orthorhombic PtSnO4(CO2) (Pmn21, #31) (nonmagnetic calculation) was studied in r2SCAN+rVV10, where its mass density equals 6.47 g/cc and its atomisation energy per atom equals 5.08 eV per atom.
monoclinic ScSb3S6 (P21/m, #11) was studied in r2SCAN+rVV10, where its mass density equals 4.10 g/cc, its formation energy ΔEcp relative to the most competing phases equals 33 meV atom⁻¹ and its atomisation energy per atom equals 3.87 eV per atom.
triclinic TiCF7 (P-1, #2) was studied in r2SCAN+U+rVV10, where its mass density equals 2.66 g/cc and its formation energy ΔEcp relative to the most competing phases equals 80 meV atom⁻¹.
tetragonal ordered Sc0.8In0.2N (P4/nmm, #129) was studied in r2SCAN, where its mass density equals 4.34 g/cc, its formation energy ΔEcp relative to the most competing phases equals 43 meV atom⁻¹, its atomisation energy per atom equals 5.97 eV per atom and its density of states at the Fermi level equals 0.06 per eV per atom.
hexagonal HfFeSi3 (P63/mmc, #194) was studied in r2SCAN, where its mass density equals 7.23 g/cc, its formation energy ΔEcp relative to the most competing phases equals 339 meV atom⁻¹, its atomisation energy per atom equals 5.18 eV per atom and its density of states at the Fermi level equals 0.50 per eV per atom.
Ni2Pd3B (P4332) was studied in r2SCAN, where its mass density equals 9.96 g/cc, its formation energy ΔEcp relative to the most competing phases equals 164 meV atom⁻¹, its atomisation energy per atom equals 4.67 eV per atom and its density of states at the Fermi level equals 0.65 per eV per atom.
triclinic MnCu4C2S2 (P1, #1) was studied in r2SCAN+rVV10, where its mass density equals 5.11 g/cc, its formation energy ΔEcp relative to the most competing phases equals 75 meV atom⁻¹, its atomisation energy per atom equals 4.86 eV per atom and its density of states at the Fermi level equals 0.12 per eV per atom.
Within r2SCAN+rVV10, orthorhombic YSn2O3F (Imm2, #44) is found to have a mass density of 6.02 g/cc, a formation energy ΔEcp relative to the most competing phases of 122 meV atom⁻¹ and an atomisation energy per atom of 5.51 eV per atom.
Within r2SCAN, Mg3TiPd2 (Fd-3m) is found to have a mass density of 5.11 g/cc, a formation energy ΔEcp relative to the most competing phases of 14 meV atom⁻¹ and a density of states at the Fermi level of 0.54 per eV per atom.
Within r2SCAN+rVV10, monoclinic AuIrO4 (P21/c, #14) is found to have a mass density of 11.53 g/cc, a formation energy ΔEcp relative to the most competing phases of 44 meV atom⁻¹, an atomisation energy per atom of 4.33 eV per atom and a density of states at the Fermi level of 0.32 per eV per atom.
Within r2SCAN+rVV10, orthorhombic Cu4AlP2 (Amm2, #38) is found to have a mass density of 5.52 g/cc, a formation energy ΔEcp relative to the most competing phases of 23 meV atom⁻¹, an atomisation energy per atom of 4.15 eV per atom and a density of states at the Fermi level of 0.25 per eV per atom.
Within r2SCAN+U, K2LiTi5O12 (P1) is found to have a mass density of 3.25 g/cc and a formation energy ΔEcp relative to the most competing phases of 73 meV atom⁻¹.
Within r2SCAN, tetragonal Cs3PdO2 (P42/mnm, #136) is found to have a mass density of 5.13 g/cc, a formation energy ΔEcp relative to the most competing phases of 10 meV atom⁻¹ and an atomisation energy per atom of 2.97 eV per atom.
Within r2SCAN, BaLa2Ga2As4 (C2/c) is found to have a mass density of 5.70 g/cc, a formation energy ΔEcp relative to the most competing phases of 95 meV atom⁻¹ and an atomisation energy per atom of 4.18 eV per atom.
Within r2SCAN, W3Ni (P4/mmm) is found to have a mass density of 17.41 g/cc, a formation energy ΔEcp relative to the most competing phases of 44 meV atom⁻¹, an atomisation energy per atom of 7.12 eV per atom and a density of states at the Fermi level of 0.36 per eV per atom.
Within r2SCAN, V4O5 (I4/m) is found to have a mass density of 5.23 g/cc.
Within PBEsol, monoclinic BaSr2Ti2VN6 (P21/m, #11) is found to have a mass density of 5.21 g/cc, a formation energy ΔEcp relative to the most competing phases of 77 meV atom⁻¹ and a density of states at the Fermi level of 0.17 per eV per atom.
Within r2SCAN+rVV10, tetragonal Ni3Ga2Sb4 (I-42m, #121) is found to have a mass density of 7.47 g/cc, an atomisation energy per atom of 3.62 eV per atom and a density of states at the Fermi level of 0.23 per eV per atom.
Within r2SCAN, orthorhombic Mn2Fe3 (Cmme, #67) is found to have a mass density of 7.24 g/cc, a formation energy ΔEcp relative to the most competing phases of 120 meV atom⁻¹, an atomisation energy per atom of 3.97 eV per atom and a density of states at the Fermi level of 0.54 per eV per atom.
Within r2SCAN, ScAl3O6 (C2/c) is found to have a mass density of 3.61 g/cc, a formation energy ΔEcp relative to the most competing phases of 35 meV atom⁻¹ and an atomisation energy per atom of 6.60 eV per atom.
Within r2SCAN, hexagonal Y6MnTe2 (P-62m, #189) is found to have a mass density of 5.58 g/cc, a formation energy ΔEcp relative to the most competing phases of 6 meV atom⁻¹, an atomisation energy per atom of 4.32 eV per atom and a density of states at the Fermi level of 0.55 per eV per atom.
cubic FrRb2As (Fm-3m, #225) was studied in r2SCAN, where its mass density equals 4.80 g/cc and its formation energy ΔEcp relative to the most competing phases equals 23 meV atom⁻¹.
Within r2SCAN+rVV10, cubic LiAuTe (F-43m, #216) is found to have a mass density of 8.36 g/cc, a formation energy ΔEcp relative to the most competing phases of 35 meV atom⁻¹, an atomisation energy per atom of 3.23 eV per atom and a density of states at the Fermi level of 0.01 per eV per atom.
monoclinic Au2Sn2BO5(BO3) (P21, #4) was studied in r2SCAN+rVV10, where its mass density equals 7.64 g/cc, its formation energy ΔEcp relative to the most competing phases equals 149 meV atom⁻¹, its atomisation energy per atom equals 5.20 eV per atom and its density of states at the Fermi level equals 0.03 per eV per atom.
monoclinic ordered Sn0.5Ge0.25Si0.25 (Cm, #8) was studied in r2SCAN, where its mass density equals 5.05 g/cc, its formation energy ΔEcp relative to the most competing phases equals 67 meV atom⁻¹ and its atomisation energy per atom equals 3.70 eV per atom.
monoclinic BaMnCrO6 (P21/c, #14) was studied in r2SCAN+U, where its mass density equals 4.17 g/cc and its formation energy ΔEcp relative to the most competing phases equals 72 meV atom⁻¹.
Experiment gives BaC2 (I4/mmm) a density of 3.9 g/cm³ (X-ray density). Within r2SCAN, orthorhombic BaC2 (Cmcm, #63) is found to have a mass density of 4.28 g/cc, a formation energy ΔEcp relative to the most competing phases of 123 meV atom⁻¹ and an atomisation energy per atom of 5.77 eV per atom.
Measurements on AlTaO4 (alumotantite, Pbcn) find a density of 7.47 g/cm³. monoclinic AlTaO4 (Cm, #8) (nonmagnetic calculation) was studied in r2SCAN, where its mass density equals 6.44 g/cc and its atomisation energy per atom equals 6.84 eV per atom.
Within r2SCAN+rVV10, rhombohedral Au2Ir2Te5 (R-3m, #166) is found to have a mass density of 11.21 g/cc, a formation energy ΔEcp relative to the most competing phases of 150 meV atom⁻¹, an atomisation energy per atom of 4.03 eV per atom and a density of states at the Fermi level of 0.47 per eV per atom.
monoclinic ZnMn2SiS5 (C2, #5) was studied in r2SCAN+rVV10, where its mass density equals 3.20 g/cc, its formation energy ΔEcp relative to the most competing phases equals 27 meV atom⁻¹ and its atomisation energy per atom equals 4.15 eV per atom.
Within r2SCAN, orthorhombic YFeScCrN4 (Cmmm, #65) is found to have a mass density of 5.74 g/cc, a formation energy ΔEcp relative to the most competing phases of 45 meV atom⁻¹, an atomisation energy per atom of 5.68 eV per atom and a density of states at the Fermi level of 0.02 per eV per atom.
monoclinic Cu2PtRuO5 (P2/m, #10) was studied in r2SCAN, where its mass density equals 7.42 g/cc, its formation energy ΔEcp relative to the most competing phases equals 215 meV atom⁻¹, its atomisation energy per atom equals 4.43 eV per atom and its density of states at the Fermi level equals 0.53 per eV per atom.